rVV10 predicts that the point defect Ge_{Al} (next to 3 Ag, 5 Al and 5 Cu) in AgCu2Al5 (Cm) (site fraction 1/15) has a mean density of states in a window of roughly ±0.4 eV centred on E_F of 0.298 states/eV per atom. DFT-PBEsol predicts that a (111) film of Mg3Ga (about 12 Å thick, with Al for the outermost Ga) has an avg. NN distance r_NN of 3.026 Å, a thickness between the outermost atoms of 10.13 Å and a minimum distance d_min from a substitution site to any atom in the rest of the slab of 3.015 Å. AM05 gives the point defect Ir_{Co} in Hf3Co2Cu3 (P31m) (site fraction 1/6) (remark: doubtful: it includes the strain energy of another functional's geometry) a substitutional energy of -0.5 eV. DFT-r2SCAN gives YbPdPb (P-62m) (remark: doubtful) a mean density of states in a window of roughly ±0.2 eV centred on E_F of 2.708 states/eV per atom. vdW-DF-cx predicts that Hf2Pt2AlSb(110) surface (I-42d) (thickness t = 8.8 Å) (remark: doubtful: it includes the strain energy of another functional's geometry) has a surface energy per unit area of 2.2 J m⁻². When LiMgPtSb (F-43m) is measured, a = 6.308 Å (filled zincblende type). DFT-r2SCAN predicts that LiMgPtSb (F-43m) has a lattice constant a of 6.480 Å. DFT-HSE06 gives the (110) surface of Hf2ZrIrN (Cmcm) (9.3 Å film) a calculated band-gap energy of 0.0 eV. DFT-HSE06 gives the point defect Pd_{Bi} (site 2 of 2) in rhombohedral barium bismuthate (site fraction 1/8) (remark: doubtful: a missing or small moment may come from starting with too little spin, or none) a calculated energy of the lowest unoccupied state relative to the highest occupied state of 0.000 eV. DFT-r2SCAN predicts that Cu10Sn5Te13I2 (P1) (close pair) has a lattice constant a of 9.730 Å, a unit cell dimension b of 9.796 Å, a cell parameter along the c axis of 10.69 Å and a d_min(I–I) of 3.808 Å. DFT (LDA) predicts that the neutral point defect C_{i} in Y2ScZn (P4mm) (32 atoms per supercell) has a mean density of states in a window of roughly ±0.4 eV centred on E_F of 1.242 states/eV per atom. DFT-PBEsol predicts that Ba9BiAs2O3 (P-3m1) has an E_form of -1.6 eV per atom. DFT-PBEsol predicts that Cd3Zn2S3Te2(100) surface (I-4m2) (thickness t = 6.3 Å) has a surface energy per unit area of 0.4 J m⁻². DFT-HSE06 predicts that scheelite YLF(001) surface (thickness t = 5.3 Å) has an EA of 1.4 eV. DFT-HSE06 predicts that the (100) surface of Ti7Rh (Immm) (6.1 Å film) has a calculated band-gap energy of 0.0 eV. DFT-HSE06 predicts that a (111)-oriented slab of molybdenum dioxide (≈8 Å thick, O → Se substitution at the outermost O sites) (remark: doubtful: the run may have ended in a false, metastable or unconverged electronic or spin state) has an EA of 4.8 eV. r2SCAN+rVV10 gives Sr2Au3Ga6(10-10) surface (P-62m) (thickness t = 13.6 Å) a mean density of states in a window of roughly ±0.2 eV centred on E_F of 0.357 states/eV per atom. DFT-HSE06 predicts that the (100) surface of Cs2IrFCl5 (I4mm) (10.7 Å film) has a magnetic moment of 0.1 μ_B/atom. DFT-r2SCAN predicts that the point defect Fe_{Ag} in wurtzite-stannite Ag2HgSnSe4 (site fraction 1/8) (remark: doubtful) has a substitutional energy of 0.3 eV. DFT-PBEsol gives Ba3Sr4 (I4/mmm) (remark: without LO-TO splitting) a highest phonon wavenumber at q = 0 (without LO–TO splitting) of 97 1/cm. DFT-HSE06 gives Ti6BP2(10-10) surface (P-62m) (thickness t = 11.3 Å) a mean density of states in a window of roughly ±0.2 eV centred on E_F of 0.541 states/eV per atom. DFT-PBEsol gives Sr3Ca4Zn (P4/mmm) a minimum optical phonon frequency ω_min at the Γ point (imaginary modes negative) of 35.81 1/cm. r2SCAN+rVV10 predicts that NbIr (Pmma) has a mean density of states in a window of roughly ±0.4 eV centred on E_F of 0.810 states/eV per atom. DFT (LDA) gives CsLi2Sb (Pmmn) a m_e* of 0.20 m_0. DFT-r2SCAN predicts that the point defect Zr_{Sr} (9-fold site) in n = 3 Ruddlesden–Popper Sr4Ti3O10 (doped with 25% zirconium) has a lattice constant a of 3.908 Å, a cell parameter along the c axis of 27.61 Å, a ⟨d⟩ from the doped site to its 9 NNs of 2.478 Å and a change in cell volume per atom of -1.766 %.